First-principles data

Formula & Case & Theory & Remark & Result \\
\hline
amorphous InGaZnO4 with 6.9 OH per nm² & W atom (in C8H18N2W; bonded to 2 N, and to 2 O of the surface) of the adsorbed product of the step O-H* + O-W(NtBu)2(NMe2)* → (O)2W(NtBu)2* + HNMe2 (earlier: W(NtBu)2(NMe2)2 binds at O-H and loses NMe2 as HNMe2), coverage 0.86 per nm² & HSE06 ΔSCF on r²SCAN+rVV10 geometries & its lab check passed, but had no case like this; one small patch, and a learned potential made the glass; the surface is metastable, as it has a lower form; its calibration, in a metal, may not carry over; the product may have lower forms; less sure for a transition metal in a compound & binding energy E$_b$ of the tungsten 4f7/2 level with respect to the vacuum level of the surface without adsorbates (calibrated to one measured line) 38.88 eV \\
PtSSe (Se-Pt-S from the bottom) on PtS$_2$ bilayer sliding from AbC AcB to AbC BaC stacking & sites lettered from the bottom, anions in capitals, strained to a common lattice & LDA & not checked against measurements & peak interlayer shear stress out of AbC AcB stacking 858 MPa \\
amorphous In-Ga-Zn oxide (In:Ga:Zn = 10:1:1) & Zn atom (bonded to 5 O; to 4 O without the defect; 2.48 Å from the defect) at interstitial H (charge +1; as a hydroxyl; nearest metals Zn at 2.5 Å, In at 2.8 Å, In at 2.9 Å, In at 2.9 Å and In at 3.0 Å) & r²SCAN & not checked against measurements; a learned potential made the glass; without the cell's charged background, about 0.2 eV higher per unit of positive charge; with the core hole its sign may differ & Zn 1s binding energy shift without final-state effects, relative to the Zn average in the defect-free film -0.06 eV; Zn 1s binding energy shift without final-state effects, relative to the same atom in the absence of the defect -0.09 eV \\
monoclinic HfO$_2$ & defect pair of H at an interstitial site and Sr replacing Hf (H$_{\mathrm{i}}$–Sr$_{\mathrm{Hf}}$), charge -1, atom: Hf with 7 O at 2.08 to 2.18 Å and 1 H at 2.36 Å, 2.4 Å from the defect & r²SCAN & - & ground-state Bader charge of Hf 2.63 e; Bader charge difference Δq of Hf (defective minus pristine crystal) -0.02 e \\